α-tungsten monoboride (space group I4$_{1}$/amd, #141), (101)-oriented single crystal, current in the (101) plane at 90° to [010], completely diffuse boundary scattering at the surfaces by r2SCAN + a Boltzmann size-effect model (remark: not checked against measurements; its bulk resistivity comes from a calculation that missed its lab check) => ρ$_{film}$ (5 nm, 295 K) 33.3 micro-ohm cm, ρ$_{film}$ (10 nm, 295 K) 25.9 micro-ohm cm, ρ$_{film}$ (20 nm, 295 K) 22.1 micro-ohm cm